Within OFR2, ordered CdPtSi0.5Ge0.5 in Pmc2_1 (remark: doubtful: it includes the strain energy of another functional's geometry) is found to have a mixing enthalpy with respect to Pnma CdPtSi and Pnma CdPtGe of -0.847 meV atom⁻¹.